Computed values

Crystal & Space group & System & Theory & Result \\
\hline
BaBr$_4$Zn & I4$_1$/a & gap: HSE06, wavelength: 589, thickness: 500 & r2SCAN with independent particles and HSE06's gap & spread of the onset of absorption between polarisations 0.20 eV; absorption coefficient at 589 nm 0.00 per μm; electronic permittivity by independent particles 3.38; Abbe number 30.6 \\
Au$_3$Mg$_2$O$_6$Pa & C2/m & gap: HSE06, wavelength: 589, thickness: 500 & r2SCAN with independent particles and HSE06's gap & spread of the onset of absorption between polarisations 0.56 eV; absorption coefficient at 589 nm 0.00 per μm; limiting solar efficiency of a film 500 nm thick 4.5 %; electronic permittivity by independent particles 5.62; Abbe number 12.2 \\